Calculated properties

Task: estimate the G0W0 with spin-orbit coupling result for triclinic Mg₃Ga₃N₅ (P1̄, #2).
Answer: computed band gap 2.97 eV

Task: estimate the evGW0 result for monoclinic Ba₆Si₂O (P2₁/c, #14).
Answer: computed band gap 0.27 eV

Q: What does an optimally tuned hybrid with spin-orbit coupling give for KCuO (I4/mmm)?
A: The computed band gap is 3.66 eV.

Q: What does HSE give for monoclinic Ag₈PdGa₇O₁₆ (C2/m, #12)?
A: The computed band gap is 1.49 eV.